DFT results

Within r2SCAN, HfCrPt6 intermetallic (space group P4/mmm) is found to have an atomic volume of 16 Å3/atom.
Within EAM (force field), Co7Ag intermetallic (space group Fmm2) is found to have an atomic volume of 12 Å3/atom.
Fe2Co7Pt3 intermetallic (space group Cm) was studied in PBEsol, where its atomic volume equals 12 Å3/atom.
the strontium sulfide SrS3 (space group Aea2) ((001) in-plane biaxial strain of +1.2%) was studied in LDA, where its atomic volume equals 23 Å3/atom.
CsRbPb2Br6 (space group P4/mmm) was studied in r2SCAN, where its atomic volume equals 42 Å3/atom.
Na2TlAsO4 (space group I-42m) was studied in MS1, where its atomic volume equals 16 Å3/atom.
C3 F6 (space group P-1) was studied in rVV10, where its atomic volume equals 12 Å3/atom.
Within MACE-MPA-0 (machine-learned potential), the copper gallium telluride CuGa2Te4 (space group Ama2) is found to have an atomic volume of 30 Å3/atom.
Within PBEsol, Fe2CoMn3 intermetallic (space group P2/m) (under 4 GPa pressure) is found to have an atomic volume of 10 Å3/atom.
the manganese zinc fluoride MnZnF4 (space group P1) was studied in PET-OMat-S (machine-learned potential) (remark: not the ground state), where its atomic volume equals 13 Å3/atom.
the lead zinc sulfide Pb2Zn3S5 (space group R3m) (under 6 GPa pressure) was studied in PET-OMAD-S (machine-learned potential), where its atomic volume equals 22 Å3/atom.
Au5InF8 (space group R-3m) was studied in r2SCAN, where its atomic volume equals 16 Å3/atom.
Within rVV10, C8H26Al2N4 (space group P-1) (-1% biaxial strain in the (001) plane) is found to have an atomic volume of 8 Å3/atom.
BaSnBi2 intermetallic (space group Cmcm) ((100) in-plane biaxial strain of +3%) was studied in PBEsol, where its atomic volume equals 34 Å3/atom.
Within PBEsol, the magnesium beryllium lead sulfide MgBePb4S6 (space group Cm) is found to have an atomic volume of 24 Å3/atom.
Within r2SCAN, the neptunium phosphide NpP (space group P-6m2) is found to have an atomic volume of 23 Å3/atom.
TiMnCoGa intermetallic (space group F-43m) ((001) in-plane biaxial strain of -1.6%) was studied in MACE-MPA-0 (machine-learned potential), where its atomic volume equals 13 Å3/atom.
Ni4In5 (space group I4/mmm) was studied in HISS, where its atomic volume equals 17 Å3/atom.
Within PET-MAD-S 1.6 (machine-learned potential), Ba1 Ca1 Cl1 P1 (space group R3m) is found to have an atomic volume of 30 Å3/atom.
Within r2SCAN, NbRuFeIn intermetallic (space group F-43m) is found to have an atomic volume of 15 Å3/atom.
Nb9AsO25 (space group P4/n) (+3% uniaxial strain along [110]) was studied in PBEsol, where its atomic volume equals 14 Å3/atom.
the zinc copper sulfide ZnCu3S4 (space group P-43m) was studied in vdW-DF, where its atomic volume equals 20 Å3/atom.
Within vdW-DF2, Ir3Pd5 intermetallic (space group C2/c) is found to have an atomic volume of 17 Å3/atom.
the rubidium thallium lutetium chloride Rb2TlLuCl6 (space group P4/mmm) was studied in rev-vdW-DF2, where its atomic volume equals 35 Å3/atom.
Within r²SCAN-L, Mg3TiRh4 intermetallic (space group P4/mmm) (under uniaxial strain of +3.6% in the [001] direction) is found to have an atomic volume of 15 Å3/atom.
Within SevenNet-l3i5 (machine-learned potential), C4H7I2NTe2 (space group Cc) is found to have an atomic volume of 20 Å3/atom.
Cd3 S1 Sn1 Te3 (space group P3m1) ((11-20) in-plane biaxial strain of +1.6%) was studied in MS0, where its atomic volume equals 34 Å3/atom.
Within MACE-MPA-0 (machine-learned potential), As1 Mg2 O6 Y1 (space group R3) (R3-type order, 100% pairs of dissimilar atoms) is found to have an atomic volume of 11 Å3/atom.
MnCo2Cu4Pt intermetallic (space group Fmm2) was studied in r2SCAN, where its atomic volume equals 12 Å3/atom.
Ag3Al5 intermetallic (space group Cm) ((001) in-plane biaxial strain of +1%) was studied in EAM (force field), where its atomic volume equals 17 Å3/atom.
Within PET-OMat-S (machine-learned potential), Ir3Fe3Pd intermetallic (space group Cmcm) (under 9 GPa pressure) is found to have an atomic volume of 13 Å3/atom.
Within HSE06, the strontium zirconium nitride SrZrN2 (space group I-42d) is found to have an atomic volume of 18 Å3/atom.